Compound & Space group & Case & expt. & Theory & Remark & Result \\
\hline
manganese diboride & P6/mmm & neutral nitrogen interstitial, 24-site supercell & - & DFT-r2SCAN & - & density of states within about 0.4 eV of the Fermi level 0.310 states/eV per atom; spin polarisation near the Fermi level -8.01 %; net spin moment of the cell 0.208 μB; largest spin moment on one atom 2.738 μB \\
ordered In0.5Al0.5Sb & P3m1 & (11-20) face, film thickness 8.9 Å & - & DFT-r2SCAN & - & ionization potential 5.1 eV \\
In3GaP3As & Cm & - & - & SevenNet-0 (machine-learned potential) & - & volume 26 Å³ per atom \\
3R-molybdenum(IV) sulfide & - & 2D sheet, 2-layer stack & - & PBE+D3(BJ) & doubtful & mean electron mass 0.49 electron masses \\
IrPt & R-3m & neutral platinum vacancy, 32-atom simulation cell, Pt-rich chemical potentials & - & optB88-vdW & doubtful: it includes the strain energy of another functional's geometry & defect formation energy 0.5 eV \\
Sc2InAlO6 & R3 & Ti substituting for Al, 1 in 4 & - & DFT-PBE & - & net spin moment of the cell 0.926 μB; largest spin moment on one atom 0.755 μB \\
Bi2Te3 & R-3m & sheet, 1 layer & Bi2Te3 (R-3m): electron affinity 5.2 eV & DFT (LDA) & - & electron affinity 4.5 eV \\
hcp Pd & P63/mmc & (10-10) surface, 4.7 Å film & - & DFT-PBEsol & - & mean distance to the nearest neighbour 2.654 Å; distance between the film's outermost nuclei 2.317 Å; shortest distance between two atoms 2.654 Å \\
InVC2 & R3m & - & - & HSEsol & - & calculated band gap 1.2 eV \\
Ag2NiSn & P4/nmm & - & - & DFT-r2SCAN & - & density of states within about 0.2 eV of the Fermi level 0.416 states/eV per atom \\
indium & P6_3/mmc & (0001) face, film thickness 8.1 Å & - & DFT-PBEsol & - & mean distance to the nearest neighbour 3.271 Å; distance between the film's outermost nuclei 5.316 Å; shortest distance between two atoms 3.271 Å \\
Sc2AlN3 & Cmc2_1 & - & - & PET-OMat-S (machine-learned potential) & - & bulk modulus 154 GPa \\
ordered HfS1.5Se0.5 & - & 2D sheet & - & SCAN & - & ionization potential 6.4 eV \\
SnGeSiN4 & P2_1/m & gallium substituting for tin, 1 out of 4 & - & DFT-r2SCAN & - & calculated widest gap near the Fermi level 2.184 eV; calculated gap between filled and empty levels 0.000 eV \\
TaReSi4 & C2/m & (1 0 0) face, film thickness 7.9 Å & - & DFT-PBE & - & surface energy 2.0 J/m² \\
aluminium phosphide & - & film with its surfaces parallel to the (110) planes, with a thickness of about 10 Å & - & DFT-PBE & - & electron affinity 4.7 eV \\
Hf2TiMoSi8 & P2 & - & - & DFT-PBEsol & doubtful: it includes the strain energy of another functional's geometry & energy of formation -0.6 eV per atom \\
In2GaAlO6 & P-6m2 & - & - & LAK & - & calculated widest gap near the Fermi level 2.764 eV; calculated gap between filled and empty levels 2.764 eV \\
InGa2P3 & Imm2 & (0 1 0) face, film thickness 11.8 Å & - & revPBE & doubtful: the k-points may have missed a band edge, or a crossing of bands & electron affinity 4.2 eV \\
Ba2LaNbO6 & C2/m & (0 1 0) face, film thickness 12.3 Å & - & DFT-PBE & - & mean distance to the nearest neighbour 2.179 Å; distance between the film's outermost nuclei 11.52 Å; shortest distance between two atoms 1.843 Å \\
copper chromium disulfide & R3m & neutral hydrogen interstitial, pure-element reservoirs, 28-atom supercell & - & r2SCAN+rVV10 & - & defect formation energy 1.0 eV \\
SiO2 & Pna21 & (010) surface, 10.6 Å film & - & DFT-PBEsol & - & mean distance to the nearest neighbour 1.595 Å; distance between the film's outermost nuclei 9.465 Å; shortest distance between two atoms 1.520 Å \\
InGaAlAs3 & P3m1 & (11-20) surface, 4.1 Å film & - & HSE06@PBE & - & calculated smallest direct gap 2.494 eV \\
Zr2OsCu & P4/mmm & (1 1 0) face, film thickness 9.2 Å & - & DFT-PBE & - & mean distance to the nearest neighbour 2.740 Å; distance between the film's outermost nuclei 7.103 Å; shortest distance between two atoms 2.683 Å \\
ordered GaP0.6As0.4 & R3m & (11-20) face, film thickness 7.9 Å & - & HSE03 & - & electron affinity 3.9 eV \\
HfTiN & Cmmm & - & - & PET-OMat-S (machine-learned potential) & - & shear modulus (Hill average) 110.3 GPa; Young's modulus (Hill average) 277.9 GPa \\
ordered Hf0.25Ti0.75O2 & I-42m & - & - & PET-OMat-S+D3(BJ) (machine-learned potential) & - & volume 10 Å³ per atom \\
ordered Ga0.75Al0.25N & P3m1 & selenium substituting for nitrogen (site 1 of 4), 1 out of 16 & - & DFT-PBEsol & - & substitution energy 4.1 eV \\
AlIn3Sb2Bi2 & Fmm2 & 2D sheet, 2-layer stack & - & PBE+D3(BJ) & doubtful & work function 4.1 eV \\
platinum(IV) sulfide & P-3m1 & 2D sheet, 2-layer stack & - & PBE+D3(BJ) & - & cleavage energy 0.6 J/m² \\
Zr2CSe & R-3m & lead substituting for zirconium, 1 out of 14 & - & DFT-PBE & - & density of states within about 0.4 eV of the Fermi level 0.297 states/eV per atom \\
ordered CoGa0.5Al0.5 & P4/mmm & (1 1 0) face, film thickness 10.1 Å & - & DFT-PBE & - & mean distance to the nearest neighbour 2.453 Å; distance between the film's outermost nuclei 8.629 Å; shortest distance between two atoms 2.401 Å \\